Relaxed structures from a DFT study of the reaction O-SiH2(SiH3)* + NH3 → O-SiH2(NH2)* + SiH4 (co-reactant's ligand exchange; following O-H* + Si3H8 → O-SiH2(SiH3)* + SiH4; the grafted Si is bonded to one O of the surface) on α-cristobalite SiO2(101) with 4.9 single silanols per nm²

They can include metastable forms, forms that only their symmetry keeps from distorting, and reference structures, such as a clean host or a free molecule. Many lattices were held, and may come from another functional. Learned potentials proposed many of the starting structures, and made any amorphous part.

A slab (20 H, 64 O and 34 Si atoms), relaxed in r2SCAN+rVV10 with the first 40 atoms held:
118
Lattice="12.8567 0 0 -2.0524 12.6918 0 0 0 27.5" pbc="T T F"
H 7.08 2.814 6
H 3.353 5.987 6
H -0.375 9.16 6
H 8.755 12.333 6
H 1.73 0.184 6.474
H 10.859 3.357 6.474
H 7.132 6.53 6.474
H 3.405 9.703 6.474
O 5.86 1.102 7.332
O 2.133 4.275 7.332
O 11.262 7.448 7.332
O 7.535 10.621 7.332
Si 6.589 2.542 7.355
Si 2.862 5.715 7.355
Si -0.866 8.888 7.355
Si 8.264 12.061 7.355
Si 2.254 0.294 7.843
O 9.266 0.518 7.774
Si 11.383 3.467 7.843
O 5.539 3.691 7.774
Si 7.656 6.64 7.843
O 1.812 6.864 7.774
Si 3.929 9.813 7.843
O 10.942 10.037 7.774
O 0 2.816 7.898
O 9.129 5.989 7.898
O 5.402 9.162 7.898
O 1.675 12.335 7.898
Si 5.232 0.017 8.345
O 2.383 1.84 8.29
Si 1.505 3.19 8.345
O 11.512 5.013 8.29
Si 10.634 6.363 8.345
O 7.785 8.186 8.29
Si 6.907 9.536 8.345
O 4.058 11.358 8.29
O 7.806 2.577 8.414
O 4.078 5.75 8.414
O 0.351 8.923 8.414
O 9.48 12.096 8.414
Si 9.108 1.722 8.848
O 10.41 2.677 8.865
Si 5.378 4.891 8.854
O 6.679 5.849 8.865
Si 1.649 8.065 8.854
O 2.955 9.019 8.868
Si 10.777 11.238 8.85
O -0.772 12.189 8.868
O 5.264 0.628 9.84
O 1.542 3.838 9.821
O 10.666 7.016 9.818
O 6.911 10.16 9.836
O 8.935 1.149 10.346
O 5.192 4.299 10.347
O 10.544 10.666 10.341
O 1.434 7.501 10.354
O 0.148 2.124 11.227
O 9.194 5.348 11.203
Si 4.618 0.386 11.295
Si 0.888 3.564 11.265
Si 9.989 6.758 11.254
O 5.475 8.524 11.311
Si 6.269 9.934 11.299
O 1.762 11.67 11.289
O 3.6 1.599 11.619
O -0.161 4.744 11.606
O 8.972 7.96 11.604
O 5.273 11.158 11.646
Si 9.443 1.387 11.864
Si 5.68 4.514 11.88
Si 1.925 7.665 11.889
Si 11.067 10.838 11.863
O -0.321 10.191 12.009
O 10.909 0.762 12.107
O 7.157 3.905 12.12
O 3.398 7.041 12.074
O 9.565 2.953 12.235
O 5.792 6.081 12.24
O 2.038 9.221 12.327
O -1.642 12.396 12.271
O 5.775 0.407 12.427
Si 12.461 1.1 12.368
O 2.052 3.603 12.388
Si 8.698 4.31 12.352
O 11.151 6.751 12.381
Si 4.928 7.44 12.393
O 7.45 9.957 12.409
Si 1.199 10.599 12.365
Si -0.396 5.875 12.744
O 8.39 0.628 12.824
Si 3.367 2.734 12.754
O 4.642 3.725 12.841
O 0.883 6.862 12.835
Si 8.758 9.074 12.764
O 10.043 10.056 12.84
Si 5.083 12.297 12.784
O -0.168 1.792 13.829
O 8.921 5.007 13.81
O 1.341 11.32 13.823
O 5.028 8.031 13.896
H 0.743 1.763 14.159
O 3.005 2.02 14.175
H 9.827 4.964 14.152
O -0.763 5.16 14.162
O 8.439 8.355 14.186
O 4.939 11.642 14.244
H -0.399 4.28 14.321
H 8.713 7.435 14.291
H 5.904 8.215 14.256
H 3.419 1.168 14.353
H 1.623 10.769 14.558
H 8.766 11.912 14.566
H 9.807 1.236 15.455
Si 5.805 11.392 15.627
Si 7.889 12.46 15.628
H 5.996 9.931 15.807
H 4.974 11.877 16.758
H 8.516 12.191 16.95

A slab (23 H, 1 N, 64 O and 34 Si atoms), relaxed in r2SCAN+rVV10 with the first 40 atoms held:
122
Lattice="12.8567 0 0 -2.0524 12.6918 0 0 0 27.5" pbc="T T F"
H 7.08 2.814 6
H 3.353 5.987 6
H -0.375 9.16 6
H 8.755 12.333 6
H 1.73 0.184 6.474
H 10.859 3.357 6.474
H 7.132 6.53 6.474
H 3.405 9.703 6.474
O 5.86 1.102 7.332
O 2.133 4.275 7.332
O 11.262 7.448 7.332
O 7.535 10.621 7.332
Si 6.589 2.542 7.355
Si 2.862 5.715 7.355
Si -0.866 8.888 7.355
Si 8.264 12.061 7.355
Si 2.254 0.294 7.843
O 9.266 0.518 7.774
Si 11.383 3.467 7.843
O 5.539 3.691 7.774
Si 7.656 6.64 7.843
O 1.812 6.864 7.774
Si 3.929 9.813 7.843
O 10.942 10.037 7.774
O 0 2.816 7.898
O 9.129 5.989 7.898
O 5.402 9.162 7.898
O 1.675 12.335 7.898
Si 5.232 0.017 8.345
O 2.383 1.84 8.29
Si 1.505 3.19 8.345
O 11.512 5.013 8.29
Si 10.634 6.363 8.345
O 7.785 8.186 8.29
Si 6.907 9.536 8.345
O 4.058 11.358 8.29
O 7.806 2.577 8.414
O 4.078 5.75 8.414
O 0.351 8.923 8.414
O 9.48 12.096 8.414
Si 9.108 1.722 8.843
O 10.408 2.679 8.866
Si 5.376 4.891 8.851
O 6.682 5.844 8.866
Si 1.65 8.063 8.856
O 2.953 9.02 8.866
Si 10.776 11.238 8.851
O -0.773 12.188 8.868
O 5.239 0.638 9.837
O 1.563 3.842 9.815
O 10.686 6.99 9.829
O 6.905 10.175 9.834
O 8.929 1.143 10.337
O 5.182 4.291 10.339
O 1.463 7.473 10.348
O 10.533 10.67 10.342
O 0.203 2.118 11.235
Si 4.666 0.38 11.323
Si 0.946 3.556 11.27
O 9.284 5.316 11.283
Si 10.067 6.733 11.29
O 5.599 8.46 11.311
Si 6.333 9.9 11.319
O 1.885 11.631 11.365
O -0.111 4.722 11.629
O 9.042 7.921 11.643
O 3.624 1.554 11.713
Si 9.501 1.324 11.837
Si -1.732 10.815 11.843
O 5.299 11.059 11.764
Si 5.734 4.467 11.851
Si 2.008 7.635 11.868
O -0.267 10.148 11.889
O 10.976 0.697 11.993
O 7.206 3.808 12.001
O 3.487 7.007 12.014
O 5.88 6.023 12.244
Si 12.512 1.058 12.336
O 9.618 2.884 12.26
Si 8.727 4.229 12.336
O 2.105 9.187 12.293
O -1.576 12.367 12.275
O 5.89 0.449 12.38
O 2.12 3.59 12.376
O 11.24 6.732 12.404
Si 5.013 7.386 12.38
O 7.547 9.947 12.386
Si 1.224 10.54 12.371
O 8.496 0.544 12.818
Si 3.428 2.737 12.806
Si -0.298 5.861 12.767
O 0.998 6.815 12.835
Si 8.839 9.063 12.777
Si 5.143 12.278 12.814
O 4.729 3.692 12.852
O 10.131 10.03 12.851
O -0.095 1.671 13.829
O 8.895 4.923 13.816
O 5.081 7.968 13.887
O 1.1 11.113 13.877
H -0.336 2.592 13.99
O -0.537 5.12 14.201
H 5.932 8.265 14.229
O 8.511 8.362 14.209
O 3.195 2.143 14.305
H 8.775 7.441 14.307
H 1.852 11.541 14.307
O 4.92 11.775 14.331
H 2.319 1.75 14.424
H 8.556 4.383 14.541
H 11.414 5.175 14.525
H 8.293 2.361 15.047
H 2.737 12.62 15.192
H 6.052 3.111 15.357
Si 4.171 12.608 15.566
Si 7.036 2.099 15.82
H 4.002 1.879 16.471
H 4.369 11.812 16.795
N 4.527 1.421 17.213
H 7.37 2.376 17.241
H 3.947 0.671 17.574
H 4.655 2.09 17.964

A slab (23 H, 1 N, 64 O and 34 Si atoms), relaxed in r2SCAN+rVV10 with the first 40 atoms held:
122
Lattice="12.8567 0 0 -2.0524 12.6918 0 0 0 27.5" pbc="T T F"
H 7.08 2.814 6
H 3.353 5.987 6
H -0.375 9.16 6
H 8.755 12.333 6
H 1.73 0.184 6.474
H 10.859 3.357 6.474
H 7.132 6.53 6.474
H 3.405 9.703 6.474
O 5.86 1.102 7.332
O 2.133 4.275 7.332
O 11.262 7.448 7.332
O 7.535 10.621 7.332
Si 6.589 2.542 7.355
Si 2.862 5.715 7.355
Si -0.866 8.888 7.355
Si 8.264 12.061 7.355
Si 2.254 0.294 7.843
O 9.266 0.518 7.774
Si 11.383 3.467 7.843
O 5.539 3.691 7.774
Si 7.656 6.64 7.843
O 1.812 6.864 7.774
Si 3.929 9.813 7.843
O 10.942 10.037 7.774
O 0 2.816 7.898
O 9.129 5.989 7.898
O 5.402 9.162 7.898
O 1.675 12.335 7.898
Si 5.232 0.017 8.345
O 2.383 1.84 8.29
Si 1.505 3.19 8.345
O 11.512 5.013 8.29
Si 10.634 6.363 8.345
O 7.785 8.186 8.29
Si 6.907 9.536 8.345
O 4.058 11.358 8.29
O 7.806 2.577 8.414
O 4.078 5.75 8.414
O 0.351 8.923 8.414
O 9.48 12.096 8.414
Si 9.107 1.721 8.849
Si 5.375 4.891 8.849
O 10.408 2.678 8.866
O 6.682 5.844 8.867
Si 1.651 8.065 8.856
O 2.954 9.02 8.866
Si 10.775 11.238 8.85
O -0.774 12.189 8.867
O 5.252 0.638 9.837
O 1.547 3.831 9.821
O 10.681 6.999 9.827
O 6.925 10.17 9.83
O 5.166 4.297 10.336
O 10.532 10.667 10.34
O 8.926 1.153 10.351
O 1.465 7.492 10.356
Si 4.626 0.4 11.306
O 0.119 2.16 11.259
Si 0.91 3.576 11.274
O 9.25 5.342 11.264
Si 10.038 6.757 11.278
O 5.533 8.512 11.305
Si 6.301 9.936 11.299
O 1.774 11.682 11.29
O -0.117 4.777 11.61
O 9.016 7.954 11.617
O 3.615 1.611 11.655
O 5.298 11.147 11.655
Si 9.444 1.353 11.87
Si 5.694 4.5 11.851
Si 1.979 7.676 11.884
Si 11.085 10.838 11.851
O 7.165 3.845 12.023
O -0.306 10.176 11.954
O 10.915 0.726 12.08
O 3.453 7.054 12.078
O 5.846 6.062 12.217
O 9.568 2.921 12.269
Si 8.687 4.272 12.331
O 2.07 9.235 12.3
Si 1.204 10.599 12.347
O -1.626 12.396 12.26
O 5.806 0.413 12.412
Si 12.464 1.087 12.365
O 2.074 3.593 12.391
O 11.196 6.753 12.408
Si 4.992 7.429 12.388
O 7.492 9.96 12.394
O 8.404 0.602 12.846
Si 3.402 2.751 12.792
Si -0.329 5.896 12.761
O 0.948 6.876 12.846
Si 8.793 9.081 12.763
Si 5.089 12.275 12.801
O 4.682 3.737 12.852
O 10.077 10.061 12.851
O 8.859 5.004 13.796
O 1.293 11.31 13.804
O -0.085 1.673 13.856
O 5.126 8.003 13.895
H -0.324 2.589 14.047
O -0.565 5.143 14.19
H 6.005 8.255 14.204
O 8.466 8.354 14.184
O 4.946 11.59 14.242
O 3.207 2.107 14.268
H 8.76 7.44 14.272
H 2.326 1.745 14.435
H 8.402 4.561 14.52
H 11.384 5.185 14.508
H 1.434 10.759 14.581
H 10.166 2.038 15.016
H 7.82 2.64 15.092
H 4.456 0.529 15.265
H 3.2 10.275 15.442
Si 4.035 11.489 15.608
N 5.123 0.154 15.928
Si 8.944 2.025 15.851
H 8.578 0.647 16.235
H 5.449 0.874 16.553
H 4.954 11.313 16.751
H 9.175 2.85 17.064

A slab (23 H, 1 N, 64 O and 34 Si atoms), relaxed in r2SCAN+rVV10 with the first 40 atoms held:
122
Lattice="12.8567 0 0 -2.0524 12.6918 0 0 0 27.5" pbc="T T F"
H 7.08 2.814 6
H 3.353 5.987 6
H -0.375 9.16 6
H 8.755 12.333 6
H 1.73 0.184 6.474
H 10.859 3.357 6.474
H 7.132 6.53 6.474
H 3.405 9.703 6.474
O 5.86 1.102 7.332
O 2.133 4.275 7.332
O 11.262 7.448 7.332
O 7.535 10.621 7.332
Si 6.589 2.542 7.355
Si 2.862 5.715 7.355
Si -0.866 8.888 7.355
Si 8.264 12.061 7.355
Si 2.254 0.294 7.843
O 9.266 0.518 7.774
Si 11.383 3.467 7.843
O 5.539 3.691 7.774
Si 7.656 6.64 7.843
O 1.812 6.864 7.774
Si 3.929 9.813 7.843
O 10.942 10.037 7.774
O 0 2.816 7.898
O 9.129 5.989 7.898
O 5.402 9.162 7.898
O 1.675 12.335 7.898
Si 5.232 0.017 8.345
O 2.383 1.84 8.29
Si 1.505 3.19 8.345
O 11.512 5.013 8.29
Si 10.634 6.363 8.345
O 7.785 8.186 8.29
Si 6.907 9.536 8.345
O 4.058 11.358 8.29
O 7.806 2.577 8.414
O 4.078 5.75 8.414
O 0.351 8.923 8.414
O 9.48 12.096 8.414
Si 9.108 1.722 8.846
O 10.41 2.678 8.865
Si 5.377 4.891 8.856
O 6.68 5.848 8.866
Si 1.648 8.066 8.854
O 2.956 9.015 8.868
Si 10.777 11.238 8.852
O -0.774 12.19 8.867
O 5.279 0.633 9.834
O 1.545 3.835 9.823
O 10.664 7.011 9.821
O 6.91 10.154 9.839
O 8.933 1.151 10.346
O 10.54 10.67 10.344
O 5.188 4.311 10.355
O 1.426 7.498 10.351
O 0.13 2.129 11.22
O 9.178 5.351 11.206
O 1.768 11.654 11.246
Si 4.614 0.37 11.279
Si 0.89 3.56 11.265
Si 9.985 6.755 11.256
O 5.485 8.511 11.319
Si 6.271 9.928 11.302
O 3.593 1.585 11.589
O -0.149 4.748 11.609
O 8.974 7.962 11.604
O 5.268 11.146 11.649
Si 9.434 1.39 11.865
Si 5.661 4.505 11.894
Si 1.909 7.684 11.885
Si 11.073 10.844 11.864
O -0.316 10.204 12.003
O 10.899 0.768 12.116
O 7.143 3.908 12.131
O 3.38 7.048 12.079
O 9.551 2.956 12.238
O 5.762 6.07 12.282
O 2.037 9.233 12.317
O -1.651 12.403 12.274
O 5.766 0.399 12.418
Si 12.454 1.105 12.366
O 2.048 3.576 12.395
Si 8.684 4.313 12.355
O 11.142 6.737 12.387
Si 4.91 7.437 12.393
O 7.449 9.956 12.413
Si 1.203 10.626 12.379
Si 3.36 2.692 12.748
Si -0.393 5.876 12.747
O 8.38 0.626 12.82
O 4.627 3.696 12.844
O 0.872 6.881 12.841
Si 8.764 9.077 12.763
O 10.045 10.061 12.841
Si 5.073 12.295 12.776
O -0.173 1.807 13.824
O 8.91 5.012 13.814
O 1.358 11.333 13.818
O 4.996 8.057 13.898
O 3.013 1.934 14.149
H 3.318 1.018 14.233
H 0.737 1.763 14.156
H 9.817 4.968 14.152
O -0.738 5.152 14.167
O 8.443 8.356 14.186
O 4.946 11.637 14.241
H -0.412 4.25 14.286
H 8.717 7.435 14.284
H 5.877 8.236 14.25
H 1.827 10.752 14.516
H 8.782 11.903 14.582
H 3.401 9.273 14.93
H 9.83 1.252 15.433
N 2.625 9.662 15.465
Si 5.811 11.43 15.626
Si 7.904 12.479 15.627
H 2.03 8.881 15.725
H 5.983 9.968 15.844
H 3.012 10.039 16.324
H 4.973 11.931 16.748
H 8.51 12.22 16.961

A slab (23 H, 1 N, 64 O and 34 Si atoms), relaxed in r2SCAN+rVV10 with the first 40 atoms held:
122
Lattice="12.8567 0 0 -2.0524 12.6918 0 0 0 27.5" pbc="T T F"
H 7.08 2.814 6
H 3.353 5.987 6
H -0.375 9.16 6
H 8.755 12.333 6
H 1.73 0.184 6.474
H 10.859 3.357 6.474
H 7.132 6.53 6.474
H 3.405 9.703 6.474
O 5.86 1.102 7.332
O 2.133 4.275 7.332
O 11.262 7.448 7.332
O 7.535 10.621 7.332
Si 6.589 2.542 7.355
Si 2.862 5.715 7.355
Si -0.866 8.888 7.355
Si 8.264 12.061 7.355
Si 2.254 0.294 7.843
O 9.266 0.518 7.774
Si 11.383 3.467 7.843
O 5.539 3.691 7.774
Si 7.656 6.64 7.843
O 1.812 6.864 7.774
Si 3.929 9.813 7.843
O 10.942 10.037 7.774
O 0 2.816 7.898
O 9.129 5.989 7.898
O 5.402 9.162 7.898
O 1.675 12.335 7.898
Si 5.232 0.017 8.345
O 2.383 1.84 8.29
Si 1.505 3.19 8.345
O 11.512 5.013 8.29
Si 10.634 6.363 8.345
O 7.785 8.186 8.29
Si 6.907 9.536 8.345
O 4.058 11.358 8.29
O 7.806 2.577 8.414
O 4.078 5.75 8.414
O 0.351 8.923 8.414
O 9.48 12.096 8.414
Si 9.108 1.722 8.848
O 10.409 2.678 8.864
Si 5.377 4.891 8.856
O 6.679 5.848 8.866
Si 1.649 8.066 8.854
O 2.956 9.017 8.868
Si 10.777 11.238 8.853
O -0.774 12.19 8.866
O 5.272 0.637 9.834
O 1.539 3.836 9.822
O 10.667 7.013 9.82
O 6.91 10.158 9.835
O 8.938 1.153 10.349
O 10.541 10.671 10.346
O 5.185 4.31 10.354
O 1.437 7.496 10.353
O 0.108 2.149 11.228
O 9.168 5.369 11.209
Si 4.602 0.388 11.278
Si 0.878 3.574 11.263
Si 9.981 6.77 11.253
O 5.467 8.531 11.316
Si 6.263 9.943 11.295
O 1.744 11.679 11.252
O 3.588 1.61 11.585
O -0.152 4.773 11.599
O 8.976 7.984 11.592
O 5.267 11.17 11.625
Si 9.424 1.401 11.873
Si 5.656 4.517 11.892
Si 1.909 7.698 11.888
Si 11.061 10.857 11.87
O -0.328 10.216 12.024
O 10.885 0.776 12.143
O 7.136 3.92 12.137
O 3.377 7.069 12.114
O 9.547 2.971 12.232
O 5.759 6.084 12.266
O 2.029 9.252 12.304
O -1.66 12.419 12.266
O 5.754 0.413 12.417
Si 12.441 1.12 12.375
O 2.037 3.597 12.392
Si 8.678 4.326 12.356
O 11.135 6.753 12.389
Si 4.915 7.454 12.4
O 7.44 9.967 12.404
Si 1.194 10.643 12.381
Si 3.35 2.714 12.745
Si -0.398 5.893 12.743
O 8.353 0.657 12.823
O 4.618 3.717 12.847
O 0.863 6.904 12.845
Si 8.752 9.091 12.757
O 10.028 10.081 12.848
Si 5.066 12.305 12.762
O -0.174 1.818 13.831
O 8.906 5.023 13.816
O 1.369 11.34 13.825
O 5.042 8.068 13.904
O 2.991 1.961 14.146
H 0.738 1.776 14.158
H 9.814 4.982 14.152
O -0.741 5.164 14.162
H 5.936 8.26 14.216
O 8.418 8.351 14.168
O 4.945 11.595 14.203
H 3.308 1.052 14.254
H -0.409 4.266 14.282
H 8.695 7.43 14.26
H 1.793 10.726 14.518
H 3.381 9.22 14.94
H 1.896 8.682 15.339
N 2.51 9.49 15.396
H 5.776 2.043 15.729
Si 5.204 11.934 15.791
H 6.586 12.441 15.989
H 4.309 0.242 16.392
H 2.718 9.63 16.379
Si 5.679 0.8 16.536
H 5.081 10.651 16.532
H 5.909 1.124 17.967

A slab (23 H, 1 N, 64 O and 34 Si atoms), relaxed in r2SCAN+rVV10 with the first 40 atoms held:
122
Lattice="12.8567 0 0 -2.0524 12.6918 0 0 0 27.5" pbc="T T F"
H 7.08 2.814 6
H 3.353 5.987 6
H -0.375 9.16 6
H 8.755 12.333 6
H 1.73 0.184 6.474
H 10.859 3.357 6.474
H 7.132 6.53 6.474
H 3.405 9.703 6.474
O 5.86 1.102 7.332
O 2.133 4.275 7.332
O 11.262 7.448 7.332
O 7.535 10.621 7.332
Si 6.589 2.542 7.355
Si 2.862 5.715 7.355
Si -0.866 8.888 7.355
Si 8.264 12.061 7.355
Si 2.254 0.294 7.843
O 9.266 0.518 7.774
Si 11.383 3.467 7.843
O 5.539 3.691 7.774
Si 7.656 6.64 7.843
O 1.812 6.864 7.774
Si 3.929 9.813 7.843
O 10.942 10.037 7.774
O 0 2.816 7.898
O 9.129 5.989 7.898
O 5.402 9.162 7.898
O 1.675 12.335 7.898
Si 5.232 0.017 8.345
O 2.383 1.84 8.29
Si 1.505 3.19 8.345
O 11.512 5.013 8.29
Si 10.634 6.363 8.345
O 7.785 8.186 8.29
Si 6.907 9.536 8.345
O 4.058 11.358 8.29
O 7.806 2.577 8.414
O 4.078 5.75 8.414
O 0.351 8.923 8.414
O 9.48 12.096 8.414
Si 9.111 1.722 8.848
Si 1.649 8.063 8.85
Si 10.777 11.238 8.848
O 10.409 2.68 8.865
Si 5.378 4.891 8.856
O 6.679 5.849 8.865
O 2.952 9.021 8.869
O -0.771 12.188 8.869
O 1.534 3.866 9.802
O 10.672 7.022 9.816
O 6.919 10.162 9.836
O 5.231 0.615 9.852
O 1.435 7.466 10.335
O 10.54 10.657 10.335
O 8.963 1.15 10.352
O 5.201 4.3 10.351
O 0.202 2.13 11.23
O 9.201 5.359 11.202
Si 4.625 0.432 11.34
Si 0.903 3.591 11.253
Si 9.998 6.766 11.253
O 5.473 8.545 11.315
Si 6.282 9.944 11.301
O 1.78 11.713 11.413
O -0.178 4.746 11.596
O 8.981 7.968 11.601
O 5.298 11.177 11.649
O 3.631 1.654 11.684
Si 11.083 10.83 11.848
Si 9.492 1.399 11.863
Si 5.698 4.528 11.879
Si 1.942 7.642 11.861
O 3.414 7.017 12.047
O -0.311 10.158 11.977
O 10.961 0.79 12.119
O 7.172 3.907 12.118
O 9.589 2.967 12.228
O 5.832 6.102 12.213
O -1.608 12.384 12.248
O 2.08 3.689 12.346
Si 8.711 4.316 12.348
O 2.062 9.204 12.258
O 5.828 0.453 12.431
Si 12.524 1.104 12.373
O 11.157 6.76 12.383
Si 4.937 7.437 12.379
O 7.462 9.961 12.413
Si 1.201 10.562 12.382
Si -0.389 5.879 12.735
O 8.449 0.632 12.831
Si 3.363 2.809 12.807
O 0.896 6.86 12.823
Si 8.774 9.079 12.763
O 10.06 10.061 12.839
Si 5.125 12.325 12.776
O 4.666 3.776 12.868
O -0.07 1.771 13.835
O 8.935 5.008 13.811
O 5.015 8.012 13.891
O 1.304 11.14 13.906
H 0.863 1.804 14.118
H 9.844 4.966 14.144
O 2.927 2.196 14.226
O -0.751 5.176 14.162
O 8.469 8.359 14.188
O 4.972 11.684 14.249
H 8.725 7.433 14.277
H 5.886 8.202 14.257
H -0.334 4.327 14.353
H 8.844 11.915 14.52
H 1.087 10.511 14.6
H 3.587 1.634 14.771
H 2.676 12.549 15.011
H 9.871 1.201 15.484
N 4.628 0.697 15.576
Si 5.885 11.349 15.582
Si 7.966 12.421 15.6
H 5.555 1.089 15.702
H 6.07 9.882 15.696
H 4.297 0.412 16.491
H 5.088 11.783 16.761
H 8.592 12.108 16.913

A slab (20 H, 64 O and 34 Si atoms), relaxed in r2SCAN+rVV10 with the first 40 atoms held:
118
Lattice="12.8567 0 0 -2.0524 12.6918 0 0 0 27.5" pbc="T T F"
H 7.08 2.814 6
H 3.353 5.987 6
H -0.375 9.16 6
H 8.755 12.333 6
H 1.73 0.184 6.474
H 10.859 3.357 6.474
H 7.132 6.53 6.474
H 3.405 9.703 6.474
O 5.86 1.102 7.332
O 2.133 4.275 7.332
O 11.262 7.448 7.332
O 7.535 10.621 7.332
Si 6.589 2.542 7.355
Si 2.862 5.715 7.355
Si -0.866 8.888 7.355
Si 8.264 12.061 7.355
Si 2.254 0.294 7.843
O 9.266 0.518 7.774
Si 11.383 3.467 7.843
O 5.539 3.691 7.774
Si 7.656 6.64 7.843
O 1.812 6.864 7.774
Si 3.929 9.813 7.843
O 10.942 10.037 7.774
O 0 2.816 7.898
O 9.129 5.989 7.898
O 5.402 9.162 7.898
O 1.675 12.335 7.898
Si 5.232 0.017 8.345
O 2.383 1.84 8.29
Si 1.505 3.19 8.345
O 11.512 5.013 8.29
Si 10.634 6.363 8.345
O 7.785 8.186 8.29
Si 6.907 9.536 8.345
O 4.058 11.358 8.29
O 7.806 2.577 8.414
O 4.078 5.75 8.414
O 0.351 8.923 8.414
O 9.48 12.096 8.414
Si 9.107 1.722 8.848
O 10.409 2.676 8.865
Si 5.378 4.891 8.854
O 6.679 5.848 8.865
Si 1.649 8.065 8.853
O 2.955 9.018 8.868
Si 10.78 11.238 8.853
O -0.773 12.192 8.866
O 5.265 0.643 9.832
O 1.538 3.839 9.82
O 10.658 7.014 9.82
O 6.905 10.16 9.836
O 8.926 1.15 10.347
O 5.189 4.298 10.347
O 1.431 7.491 10.348
O 10.573 10.669 10.351
O 0.115 2.145 11.225
O 9.181 5.357 11.216
O 1.766 11.656 11.244
Si 4.599 0.384 11.275
Si 0.875 3.576 11.261
Si 9.982 6.765 11.258
O 5.476 8.516 11.309
Si 6.261 9.931 11.298
O 3.573 1.588 11.605
O -0.162 4.765 11.599
O 8.97 7.973 11.604
O 5.256 11.15 11.646
Si 9.425 1.388 11.868
Si 5.669 4.507 11.882
Si 1.925 7.668 11.881
Si 11.07 10.861 11.881
O 10.889 0.765 12.117
O 7.146 3.901 12.125
O 3.394 7.036 12.072
O -0.315 10.236 12.083
O 9.549 2.953 12.238
O 5.781 6.072 12.25
O 2.055 9.229 12.285
O -1.655 12.423 12.276
O 5.748 0.402 12.416
Si 12.439 1.121 12.371
O 2.038 3.601 12.386
Si 8.685 4.313 12.36
O 11.143 6.762 12.384
Si 4.923 7.434 12.393
O 7.44 9.966 12.408
Si 1.225 10.61 12.365
Si 3.349 2.721 12.744
Si -0.399 5.891 12.743
O 8.366 0.624 12.822
O 4.628 3.707 12.832
O 0.876 6.882 12.834
Si 8.753 9.088 12.763
O 10.033 10.076 12.841
Si 5.058 12.297 12.773
O -0.193 1.821 13.828
O 8.909 5.003 13.821
O 1.409 11.302 13.833
O 5.023 8.037 13.892
H 0.714 1.782 14.168
O 2.986 2.001 14.161
H 9.815 4.959 14.163
O -0.761 5.166 14.157
O 8.428 8.372 14.185
O 4.871 11.647 14.237
H 3.352 1.121 14.312
H -0.402 4.283 14.307
H 8.733 7.466 14.311
H 5.902 8.197 14.257
H 2.234 11.099 14.289
H 8.702 11.914 14.559
H 9.749 1.249 15.427
Si 5.746 11.405 15.624
Si 7.829 12.475 15.616
H 5.934 9.945 15.808
H 4.908 11.893 16.749
H 8.453 12.217 16.94

A slab (20 H, 64 O and 34 Si atoms), relaxed in r2SCAN+rVV10 with the first 40 atoms held:
118
Lattice="12.8567 0 0 -2.0524 12.6918 0 0 0 27.5" pbc="T T F"
H 7.08 2.814 6
H 3.353 5.987 6
H -0.375 9.16 6
H 8.755 12.333 6
H 1.73 0.184 6.474
H 10.859 3.357 6.474
H 7.132 6.53 6.474
H 3.405 9.703 6.474
O 5.86 1.102 7.332
O 2.133 4.275 7.332
O 11.262 7.448 7.332
O 7.535 10.621 7.332
Si 6.589 2.542 7.355
Si 2.862 5.715 7.355
Si -0.866 8.888 7.355
Si 8.264 12.061 7.355
Si 2.254 0.294 7.843
O 9.266 0.518 7.774
Si 11.383 3.467 7.843
O 5.539 3.691 7.774
Si 7.656 6.64 7.843
O 1.812 6.864 7.774
Si 3.929 9.813 7.843
O 10.942 10.037 7.774
O 0 2.816 7.898
O 9.129 5.989 7.898
O 5.402 9.162 7.898
O 1.675 12.335 7.898
Si 5.232 0.017 8.345
O 2.383 1.84 8.29
Si 1.505 3.19 8.345
O 11.512 5.013 8.29
Si 10.634 6.363 8.345
O 7.785 8.186 8.29
Si 6.907 9.536 8.345
O 4.058 11.358 8.29
O 7.806 2.577 8.414
O 4.078 5.75 8.414
O 0.351 8.923 8.414
O 9.48 12.096 8.414
Si 9.105 1.721 8.846
Si 5.377 4.892 8.846
O 10.408 2.676 8.868
O 6.682 5.846 8.867
Si 1.652 8.064 8.856
O 2.955 9.021 8.867
Si 10.777 11.238 8.853
O -0.773 12.19 8.868
O 5.247 0.646 9.832
O 1.558 3.819 9.829
O 10.676 6.99 9.832
O 6.919 10.177 9.829
O 8.902 1.15 10.342
O 5.173 4.293 10.33
O 10.549 10.673 10.349
O 1.467 7.484 10.353
Si 4.625 0.395 11.299
O 0.129 2.154 11.269
Si 0.929 3.563 11.287
O 9.269 5.332 11.3
Si 10.053 6.748 11.293
O 5.56 8.486 11.292
Si 6.312 9.916 11.3
O 1.822 11.654 11.304
O -0.091 4.771 11.621
O 9.031 7.944 11.639
O 3.6 1.587 11.663
O 5.284 11.101 11.689
Si 9.455 1.335 11.85
Si 5.713 4.487 11.84
Si 1.999 7.665 11.876
Si 11.1 10.845 11.864
O 10.918 0.688 12.01
O 7.184 3.826 12.001
O -0.288 10.193 11.974
O 3.473 7.035 12.054
O 5.872 6.047 12.218
O 9.585 2.894 12.273
Si 8.702 4.244 12.345
O 2.104 9.226 12.278
O -1.621 12.401 12.284
O 5.824 0.431 12.386
Si 12.448 1.083 12.364
O 2.086 3.563 12.415
O 11.223 6.753 12.41
Si 5.009 7.408 12.378
O 7.506 9.959 12.389
Si 1.227 10.58 12.367
O 8.422 0.58 12.835
Si 3.424 2.733 12.805
O 4.695 3.73 12.833
Si -0.305 5.893 12.769
O 0.975 6.871 12.848
Si 8.806 9.083 12.772
Si 5.094 12.279 12.773
O 10.091 10.059 12.856
O 8.866 4.935 13.827
O -0.203 1.672 13.864
O 5.131 7.997 13.88
O 1.223 11.204 13.864
H -0.341 2.614 14.023
O -0.541 5.139 14.195
H 6.013 8.215 14.206
O 8.455 8.381 14.199
O 3.323 2.101 14.29
H 8.812 7.499 14.348
O 4.883 11.661 14.252
H 2.046 11.257 14.359
H 2.578 1.518 14.468
H 11.417 5.197 14.535
H 6.485 2.661 14.634
H 8.477 4.44 14.557
Si 4.524 12.331 15.714
Si 7.054 1.936 15.798
H 8.523 2.187 15.813
H 3.068 12.141 15.965
H 5.269 11.599 16.764
H 6.481 2.496 17.049
